When orthorhombic InBa (Cmcm, orthorhombic) is calculated with PET-OMat-S (machine-learned potential) (remark: doubtful: it relaxed to a cell whose proportions differ from the given one's by over 8%), the ΔE (vs. P-1 phase) is 15.85 meV/atom.
When hexagonal Al₄Ag₅ (P6₃/mcm, hexagonal) is calculated with SCAN+rVV10 (remark: doubtful: it includes the strain energy of another functional's geometry), the ΔE (vs. P-1 phase) is 54.39 meV/atom.